DFT results

Mg2Pt [I4/mcm] by PBEsol+SOC -> superconducting temperature at other mu star (0.10) 0.00 K, superconducting temperature at other mu star (0.16) 0.00 K
SrBi3 [Pm-3m] by r2SCAN -> superconducting temperature at other mu star (0.10) 5.5 K, superconducting temperature at other mu star (0.16) 4.2 K
Ti7SiN8 [Fm-3m] by r2SCAN -> superconducting temperature at other mu star (0.10) 16 K, superconducting temperature at other mu star (0.16) 9.4 K
La6Ni6P17 [I-43m] by r2SCAN -> superconducting temperature at other mu star (0.10) 0.00 K, superconducting temperature at other mu star (0.16) 0.00 K
Ca2Pt2Cd [Immm] by PBEsol+SOC -> superconducting temperature at other mu star (0.10) 0.00 K, superconducting temperature at other mu star (0.16) 0.00 K
BaPtSi3 [I4mm] by PBEsol+SOC -> superconducting temperature at other mu star (0.10) 1.9 K, superconducting temperature at other mu star (0.16) 0.41 K
C40 tantalum disilicide [P6422] by PBEsol+SOC -> superconducting temperature at other mu star (0.10) 1.0 K, superconducting temperature at other mu star (0.16) 0.14 K
ordered ZrSb0.5As0.25P0.25 [P-3m1] by r2SCAN -> superconducting temperature at other mu star (0.10) 0.00 K, superconducting temperature at other mu star (0.16) 0.00 K
hcp Zn [P63/mmc] by r2SCAN -> superconducting temperature at other mu star (0.10) 0.92 K, superconducting temperature at other mu star (0.16) 0.21 K
Hf2V3Co [R-3m] by r2SCAN -> superconducting temperature at other mu star (0.10) 0.00 K, superconducting temperature at other mu star (0.16) 0.00 K
NbRh3 [Pm-3m] by r2SCAN -> superconducting temperature at other mu star (0.10) 0.00 K, superconducting temperature at other mu star (0.16) 0.00 K
Hf4AlAs [I422] by r2SCAN -> superconducting temperature at other mu star (0.10) 0.00 K, superconducting temperature at other mu star (0.16) 0.00 K
YPdSn [P-62m] by r2SCAN -> superconducting temperature at other mu star (0.10) 0.00 K, superconducting temperature at other mu star (0.16) 0.00 K
Y2VRu3 [P63/mmc] by r2SCAN -> superconducting temperature at other mu star (0.10) 7.8 K, superconducting temperature at other mu star (0.16) 4.8 K
SrGa4 [I4/mmm] by r2SCAN -> superconducting temperature at other mu star (0.10) 0.14 K, superconducting temperature at other mu star (0.16) 0.00 K
LaAu2Si2 [I4/mmm] by PBEsol+SOC -> superconducting temperature at other mu star (0.10) 0.14 K, superconducting temperature at other mu star (0.16) 0.00 K